{"compound": "SrAg8Ga4", "space_group": "C2/m", "system": "neutral Ga vacancy, 26-atom cell", "method": "MS1", "electronic DOS in a window of about ±0.4 eV centered on the Fermi energy [states/eV per atom]": 0.328}